DFT (r2SCAN) gives hexagonal Al3CuMo2 (space group P63/mmc) a density of electronic states g(E) within roughly 0.4 eV on either side of the Fermi level of 0.456 states/eV per atom.
optB86b-vdW predicts that Cd substituting for Ga (4-fold site) in Sr2ZnGa3Al4 (space group P-4m2) (1 in 12) has a density of electronic states g(E) within roughly 0.4 eV on either side of the Fermi level of 0.269 states/eV per atom.
HSEsol gives tin replacing zirconium (Sn_Zr) in tetragonal N4NbTa2Zr (space group P4mm) (1/4 substitution) (remark: doubtful: the cell isn't fully relaxed) a density of electronic states g(E) within roughly 0.4 eV on either side of the Fermi level of 0.296 states/eV per atom.
DFT (LDA) gives cubic Al7Ni (space group Fm-3m) a density of electronic states g(E) within roughly 0.4 eV on either side of the Fermi level of 0.426 states/eV per atom.
DFT (LDA) gives hexagonal As2Sc3Te (space group P63/mmc) a density of electronic states g(E) within roughly 0.4 eV on either side of the Fermi level of 0.309 states/eV per atom.
r2SCAN+rVV10 predicts that 2H-tantalum diselenide has a density of electronic states g(E) within roughly 0.4 eV on either side of the Fermi level of 0.623 states/eV per atom.
optB88-vdW gives hafnium replacing niobium (Hf_Nb) (site 1 of 3) in trigonal C2N2Nb3Ta5 (space group P3m1) (1/12 substitution) a density of electronic states g(E) within roughly 0.4 eV on either side of the Fermi level of 0.375 states/eV per atom.
r2SCAN+rVV10 gives cobalt replacing magnesium (Co_Mg) in cubic Mg6NSi2 (space group Fm-3m) (1/48 substitution) a density of electronic states g(E) within roughly 0.4 eV on either side of the Fermi level of 0.352 states/eV per atom, a spin polarization P close to the Fermi level of -2.29 %, a net spin magnetization integrated over the cell of 1.579 Bohr magnetons and a largest atomic spin magnetic moment of 1.701 Bohr magnetons.
optB88-vdW predicts that yttrium replacing hafnium (Y_Hf) (10-fold site) in monoclinic Ga2Hf2Pt (space group C2/m) (1/12 substitution) has a density of electronic states g(E) within roughly 0.4 eV on either side of the Fermi level of 0.601 states/eV per atom.
DFT-PBEsol predicts that a neutral lead-on-sodium antisite defect (Pb_Na) in rhombohedral IrNaO6Pb2 (space group R3) (calculated in a cell of 40 atoms) has a density of electronic states g(E) within roughly 0.4 eV on either side of the Fermi level of 0.371 states/eV per atom.
DFT-PBEsol gives P substituting for Se (site 1 of 2) in Y5PtSe4 (space group Fmmm) (1 in 12) a density of electronic states g(E) within roughly 0.4 eV on either side of the Fermi level of 0.534 states/eV per atom.
DFT-PBEsol predicts that zinc replacing magnesium (Zn_Mg) in hexagonal Cu3MgNi2 (space group P6/mmm) (1/6 substitution) has a density of electronic states g(E) within roughly 0.4 eV on either side of the Fermi level of 0.682 states/eV per atom.
DFT (r2SCAN) gives a neutral nickel-on-silicon antisite defect (Ni_Si) (next to 3 Co and 1 Ni) in rhombohedral CoHf2NiSi2 (space group R3m) (calculated in a cell of 24 atoms) a density of electronic states g(E) within roughly 0.4 eV on either side of the Fermi level of 0.568 states/eV per atom, a spin polarization P close to the Fermi level of -13.74 %, a net spin magnetization integrated over the cell of 2.545 Bohr magnetons and a largest atomic spin magnetic moment of 0.875 Bohr magnetons.
DFT-PBEsol gives orthorhombic Co3NiSi4Yb2 (space group C222) (remark: doubtful) a density of electronic states g(E) within roughly 0.4 eV on either side of the Fermi level of 2.295 states/eV per atom.
OFR2 predicts that nickel replacing rhodium (Ni_Rh) (site 1 of 2) in tetragonal PdRh4V5 (space group P4/mmm) (12.5% Ni substitution) has a density of electronic states g(E) within roughly 0.4 eV on either side of the Fermi level of 1.035 states/eV per atom.
OFR2 gives hexagonal AlCN2Ti4 (space group P63/mmc) a density of electronic states g(E) within roughly 0.4 eV on either side of the Fermi level of 0.412 states/eV per atom.